Ca3Mn2O7 [Cmc21] by DFT-PBEsol (remark: doubtful) => m_h* (harmonic average over directions) 2.984 m_e
Al2 In1 N4 Sc1 [P3m1] by DFT-PBE => m_h* (harmonic average over directions) 0.851 m_e, arithmetic mean of the Voigt and Reuss shear moduli 66.46 GPa, VRH Young's modulus 174.4 GPa, elastic constant C11 256.1 GPa, elastic constant C12 105.7 GPa
KLaSn2O6 [P4/mmm] by PBEsol+SOC (remark: doubtful) => m_h* (harmonic average over directions) 1.890 m_e
Ge1 O4 Si1 [I-4], +2.4% biaxial strain in the (110) plane, other dimensions held by revTPSS (remark: doubtful) => m_h* (harmonic average over directions) 5.118 m_e
Hf1 O6 Zr2 [P-3m1] by DFT-PBE => m_h* (harmonic average over directions) 0.716 m_e
W2Mo2SSe7 [P3m1] by PBE+D3(BJ) => m_h* (harmonic average over directions) 1.067 m_e
c-HfO2 by WC => m_h* (harmonic average over directions) 0.713 m_e
27R-SiC, +0.8% uniaxial strain along [11-20] by GFN1-xTB (tight binding) => m_h* (harmonic average over directions) 0.931 m_e [expt.: SiC (6H, P63mc): hole mass = 1 m_e (p-type, Hall measurements)]
α-ZrNI [Pmmn] by DFT (r2SCAN) => m_h* (harmonic average over directions) 0.412 m_e
beta-Mn2V2O7 [C2/m], +3% biaxial strain in the (100) plane, other dimensions held by DFT-PBE (remark: doubtful) => m_h* (harmonic average over directions) 0.720 m_e
Ba1 O6 Sr1 Ti2 [Amm2], at 2 GPa by DFT (r2SCAN) => m_h* (harmonic average over directions) 1.200 m_e
wurtzite CdTe [P63mc] by DFT-PBEsol => m_h* (harmonic average over directions) 0.143 m_e [expt.: CdTe (zincblende, F-43m): hole mass = 0.63 m_e (300 K)]
MgInAlO4 [Imma], -2% uniaxial strain along [001] by DFT-PBEsol => m_h* (harmonic average over directions) 1.341 m_e, energy relative to the unstrained structure 2.142 meV atom⁻¹, axial stress under uniaxial loading (tensile positive) -2.896 GPa
BiScO3 [R3c], -1% biaxial strain in the (0001) plane by LDA+SOC (remark: doubtful) => m_h* (harmonic average over directions) 1.772 m_e
orthorhombic SiS2 [Ibam], -2.25% uniaxial strain along [010], other dimensions held by PBE+D3(BJ) => m_h* (harmonic average over directions) 1.429 m_e, energy relative to the unstrained structure 0.789 meV atom⁻¹, axial stress under uniaxial loading (tensile positive) -0.365 GPa
Al1 Lu1 O3 [P63/mmc] by DFT (r2SCAN) => m_h* (harmonic average over directions) 1.209 m_e